TiVSe3Te [Pm]
functional: r²SCAN+D3(BJ)
net spin moment: 0.22 Bohr magnetons per atom

VTiMnSe4 [Cm], collinear uudd ordering
functional: r2SCAN
remark: doubtful: the run may have ended in a false, metastable or unconverged electronic or spin state
net spin moment: 0.00 Bohr magnetons per atom

Cr2LuYO8 [I-4m2], spin-polarized, FM
functional: optB86b-vdW
net spin moment: 0.17 Bohr magnetons per atom

Sr2CrNbO6 [C2/m], spins ferromagnetic
functional: mTASK
net spin moment: 0.30 Bohr magnetons per atom

Au3Cr [P63/mmc], +−+− spin arrangement
functional: WC
net spin moment: 0.00 Bohr magnetons per atom

Ni2Pd2CoFe5 [P4/mmm], biaxially strained by -1% in the (001) plane
functional: HISS
net spin moment: 1.98 Bohr magnetons per atom

FeY2C2 [C2/m], spin-polarized, FM
functional: TM
net spin moment: 0.15 Bohr magnetons per atom

SnPt2U [P63/mmc], biaxially strained by +0.8% in the (0001) plane
functional: LDA
net spin moment: 0.26 Bohr magnetons per atom

Sn2Pd2Nd [I4/mmm], uniaxial [100] strain of -3%
functional: HSE06
net spin moment: 0.63 Bohr magnetons per atom

Al5Cr2V2 [Immm], +2% biaxial strain parallel to (001), zero out-of-plane strain
functional: optPBE-vdW
net spin moment: 0.20 Bohr magnetons per atom

AuRh4Mn [P-1]
functional: PBEsol
net spin moment: 0.00 Bohr magnetons per atom

FeIrAs [P-62m], on the lattice of FeCoAs
functional: rSCAN
net spin moment: 0.71 Bohr magnetons per atom

FeYKCl6 [P312]
functional: WC
net spin moment: 0.44 Bohr magnetons per atom

Ga5Fe10Si [Immm]
functional: mBEEF
net spin moment: 1.41 Bohr magnetons per atom

Pt2VZrSe8 [P2/m]
functional: r2SCAN
net spin moment: 0.09 Bohr magnetons per atom

Al3CoPtRu [P4mm], biaxially strained by +3% in the (001) plane
functional: WC
net spin moment: 0.05 Bohr magnetons per atom